Computed values

Within HSE06 + SOC, electrons in Ba5As2O2 (Ima2) is found to have a Seebeck coefficient at 300 K (doping 1e+18 per cm³) of -340 μV/K, a Seebeck coefficient at 300 K (doping 1e+19 per cm³) of -161 μV/K, a Seebeck coefficient at 300 K (doping 1e+20 per cm³) of -72 μV/K and a Seebeck coefficient at 300 K (doping 1e+21 per cm³) of -24 μV/K.
Mobile electrons in ZnInAlTeSe<sub>3</sub> (P1) was studied in r²SCAN + SOC, where its Seebeck coefficient at 300 K (doping 1e+18 per cm³) equals -283 μV/K, its Seebeck coefficient at 300 K (doping 1e+19 per cm³) equals -114 μV/K and its Seebeck coefficient at 300 K (doping 1e+20 per cm³) equals -52 μV/K.
P-type transport in NdTe<sub>2</sub> (P4/nmm) was studied in r²SCAN + SOC (remark: The undoped crystal's own electrons and holes change the coefficient by 10 μV/K or more up to 10²⁰ per cm³ at 300 K, up to 10²¹ at 600 K and up to 10²¹ at 900 K, and the second set's often at heavier doping and lower temperature too. Those values, of which some even have their sign reversed, hang on the overlap, and on giving electrons and holes the same relaxation time. r2SCAN can close a real gap), where its Seebeck coefficient at 300 K (doping 1e+18 per cm³) equals 0 μV/K, its Seebeck coefficient at 300 K (doping 1e+19 per cm³) equals 0 μV/K, its Seebeck coefficient at 300 K (doping 1e+20 per cm³) equals 1 μV/K and its Seebeck coefficient at 300 K (doping 1e+21 per cm³) equals 0 μV/K.
Mobile electrons in BaAg<sub>2</sub>O<sub>4</sub> (I4<sub>1</sub>/a) was studied in r²SCAN + SOC (remark: The undoped crystal's own electrons and holes change the coefficient by 10 μV/K or more up to 10¹⁹ per cm³ at 900 K, and the second set's often at heavier doping and lower temperature too. Those values hang on the gap, and on giving electrons and holes the same relaxation time. r2SCAN usually makes a gap too narrow. HSE06 gives these bands a gap of 2.45 eV; The electrons are so heavy that they may hop rather than move in bands, which the calculation assumes), where its Seebeck coefficient at 300 K (doping 1e+18 per cm³) equals -773 μV/K, its Seebeck coefficient at 300 K (doping 1e+19 per cm³) equals -575 μV/K, its Seebeck coefficient at 300 K (doping 1e+20 per cm³) equals -377 μV/K and its Seebeck coefficient at 300 K (doping 1e+21 per cm³) equals -189 μV/K.
Within HSE06 + SOC, electrons in ZnPtO3 (R-3) is found to have a Seebeck coefficient at 300 K (doping 1e+18 per cm³) of -672 μV/K, a Seebeck coefficient at 300 K (doping 1e+19 per cm³) of -473 μV/K, a Seebeck coefficient at 300 K (doping 1e+20 per cm³) of -277 μV/K and a Seebeck coefficient at 300 K (doping 1e+21 per cm³) of -98 μV/K.
Mobile electrons in ordered Sr<sub>1.25</sub>Ca<sub>0.75</sub>Si (Pm) was studied in r²SCAN + SOC (remark: The undoped crystal's own electrons and holes change the coefficient by 10 μV/K or more up to 10¹⁹ per cm³ at 900 K, and the second set's often at heavier doping and lower temperature too. Those values hang on the gap, and on giving electrons and holes the same relaxation time. r2SCAN usually makes a gap too narrow. HSE06 gives these bands a gap of 0.84 eV), where its Seebeck coefficient at 300 K (doping 1e+18 per cm³) equals -357 μV/K, its Seebeck coefficient at 300 K (doping 1e+19 per cm³) equals -172 μV/K, its Seebeck coefficient at 300 K (doping 1e+20 per cm³) equals -51 μV/K and its Seebeck coefficient at 300 K (doping 1e+21 per cm³) equals -37 μV/K.
Within r²SCAN + SOC, p-type transport in InGa<sub>2</sub>N<sub>3</sub> (Cmc2<sub>1</sub>) is found to have a Seebeck coefficient at 300 K (doping 1e+18 per cm³) of 615 μV/K, a Seebeck coefficient at 300 K (doping 1e+19 per cm³) of 418 μV/K, a Seebeck coefficient at 300 K (doping 1e+20 per cm³) of 229 μV/K and a Seebeck coefficient at 300 K (doping 1e+21 per cm³) of 80 μV/K.
P-type transport in Bi<sub>10</sub>O<sub>12</sub>(SeO<sub>4</sub>)<sub>3</sub> (C2) was studied in HSE06 + SOC (remark: The holes are so heavy that they may hop rather than move in bands, which the calculation assumes), where its Seebeck coefficient at 300 K (doping 1e+18 per cm³) equals 720 μV/K, its Seebeck coefficient at 300 K (doping 1e+19 per cm³) equals 522 μV/K, its Seebeck coefficient at 300 K (doping 1e+20 per cm³) equals 322 μV/K and its Seebeck coefficient at 300 K (doping 1e+21 per cm³) equals 113 μV/K.